Crystal & Symmetry & System & Functional & Remark & Result \\
\hline
amorphous In-Ga-Zn-O (In:Ga:Zn = 5:1:6) & - & Zn atom (bonded to 4 O at 1.99 to 2.05 Å), melt-quench model no. 4, without defects & LAK on r2SCAN geometries & such values missed their lab check; a learned potential made the glass & C_Q (e²qQ/h) of ⁶⁷Zn 16.2 MHz \\
amorphous InGaZnO4 & - & H that isn't a hydroxyl's at an O vacancy holding one H (charge 0; with one electron trapped on metals) & HSE06 on r2SCAN geometries & not checked against measurements; a learned potential made the glass; such forms are almost never the stable ones; most sites may ionize in a larger cell; some sites aren't minima in HSE06; some sites ionize in HSE06 & ¹H hyperfine Fermi contact term (16-site average) 57 MHz; minimum isotropic ¹H hyperfine coupling constant over 16 sites 3 MHz; max. a_iso(¹H) over 16 sites 265 MHz; 1σ(A_iso) for ¹H over 16 sites 72 MHz; isotropic ¹H hyperfine coupling (mean over the 4 sites where it's bonded to 1 Ga) 95 MHz; isotropic ¹H hyperfine coupling (mean over the 3 sites where it's bonded to 1 Ga and 1 Zn) 42 MHz \\
ScAl & Pm-3m & jump of one host Sc atom into a neighboring Sc vacancy, 3.37 Å jump with fractional vector 1, 0, 0 & r2SCAN + a wind-force scattering model & this method missed its lab check; may depend on the cell's size; the crystal distorts easily, so it may depend on the cell; the calculated sign isn't robust; its sign is often wrong in transition metals & wind effective valence times resistivity, K, with the current parallel to the atomic jump (negative sign for a wind force along the electron flow) 12 μΩ-cm \\
gaseous GeCl3(OEt) & - & name: trichloro(ethoxy)germane & binary-encounter-Bethe (BEB) theory on Hartree-Fock orbitals with an ωB97M-V threshold & not checked against measurements & σ_ion (total, electron impact, 12 eV) 0.108 Å²; σ_ion (total, electron impact, 15 eV) 1.31 Å²; σ_ion (total, electron impact, 20 eV) 5.30 Å²; σ_ion (total, electron impact, 30 eV) 11.3 Å²; σ_ion (total, electron impact, 50 eV) 16.5 Å²; σ_ion (total, electron impact, 70 eV) 17.7 Å² \\